Simulation summary

* Tl5Te2I (I4/mcm): r²SCAN magnetic moment per atom 0.00 μB per atom
* InLiCs2F6 (R-3m, #166): r²SCAN E_hull (compound itself excluded from the hull) 11 meV per atom
* UFeKO5 (P321, #150): the learned potential PET-OMATPES, at its own relaxed structure and not DFT's equilibrium volume predicted by a machine-learned interatomic potential 16.10 Å^3/atom, ML-potential energy of formation for structures optimised with the same potential -2.517 eV per atom, ΔE_MLIP vs. competing phases (all phases MLIP-relaxed) 96 meV per atom
* Ti2ThO6 (C2/c, #15): r²SCAN computed band-gap energy 3.66 eV
* UFe2O6 (P21/c, #14): r²SCAN density 6.36 g/cm3, E_hull (compound itself excluded from the hull) 42 meV per atom, cohesive energy 5.87 eV per atom
* CrNiO3 (R3c, #161): r2SCAN+rVV10 ΔHf -1.81 eV per atom
* CrFe2CuS5 (Pnma, #62): r²SCAN ΔHf -0.66 eV per atom
* BiRaO3 (Pm-3m, #221): r²SCAN density 9.37 g/cm3, E_hull (compound itself excluded from the hull) 8 meV per atom, cohesive energy 4.39 eV per atom, N(EF) 0.17 per eV per atom
* Ac2O2S (P-3m1): r²SCAN magnetic moment per atom 0.00 μB per atom
* RbBr (P63/mmc, #194): HSE computed band-gap energy 5.18 eV [measured: RbBr (Fm-3m): band gap = 7.7 eV (single crystal)]
* MgBaAsH (Pmn21, #31): r²SCAN volume 22.3 Å^3/atom
* KNaFeO5P (P21/m, #11): HSE magnetic moment per atom 0.00 μB per atom
* Sr2BN5 (R-3m, #166): DD-RSH-CAM with spin-orbit coupling computed Eg^dir − Eg (DD-RSH-CAM) 0.36 eV
* BiAuYb (F-43m, #216): r²SCAN magnetic moment per atom 0.00 μB per atom
* AlCsGe3O8 (P-1, #2): r2SCAN+rVV10 volume 13.7 Å^3/atom
* Mg4O13S3 (P-43m, #215): GGA-PBE volume 24.3 Å^3/atom
* Rh3Cr (P63/mmc, #194): r²SCAN density 11.09 g/cm3, E_hull (compound itself excluded from the hull) 25 meV per atom, cohesive energy 5.08 eV per atom, N(EF) 1.02 per eV per atom
* Na2ZrF6 (P-31m): r2SCAN0 computed band-gap energy 10.76 eV
* PdMg (P4/mmm, #123): r²SCAN magnetic moment per atom 0.00 μB per atom
* LiCoCrO3(PO4) (P1): r2SCAN+U density 2.90 g/cm3
* MnCs2Br4 (Cmc21, #36): r2SCAN+U+rVV10 density 3.61 g/cm3, E_hull (compound itself excluded from the hull) 93 meV per atom [measured: MnCs2Br4 (orthorhombic, Pnma): density = 3.81 g/cm³ (flotation)]
* cubic perovskite MnKCl3: r2SCAN+U+rVV10 fit to orders, mean field T_N^MF (total-energy mapping) 175 K
* Ti2ScH4 (Fd-3m, #227): GGA-PBEsol density 3.62 g/cm3, N(EF) 0.71 per eV per atom
* Eu4Rb3Cs5Cl16 (Pmc21, #26): r2SCAN+rVV10 density 3.37 g/cm3, E_hull (compound itself excluded from the hull) 56 meV per atom, cohesive energy 3.82 eV per atom
* Si2H3F5 (R3m): optB86b-vdW volume 15.3 Å^3/atom
* KNaCd3O4 (Cm): r²SCAN computed direct band gap 0.83 eV
* Mo2CsCl7 (P21/m, #11): r²SCAN magnetic moment per atom 0.60 μB per atom
* L12 Fe3Al (Pm-3m): r²SCAN volume 12.1 Å^3/atom
* ScTlCs2Br6 (Fm-3m, #225), start: r²SCAN: G0W0 from r2SCAN minimum direct G0W0 band gap (r2SCAN starting point) 5.37 eV, energy difference between the lowest direct and fundamental quasiparticle gaps (G₀W₀, r²SCAN starting point) 0.00 eV
* Fe4HfLu (F-43m, #216), transition: Curie: PBE force theorem, Monte Carlo Curie temperature from the magnetic force theorem 987 K
* YbRbCs2Cl5 (P4/mmm, #123): r2SCAN+rVV10 density 3.58 g/cm3, E_hull (compound itself excluded from the hull) 36 meV per atom, cohesive energy 3.69 eV per atom
* β-BiKS2: r²SCAN magnetic moment per atom 0.00 μB per atom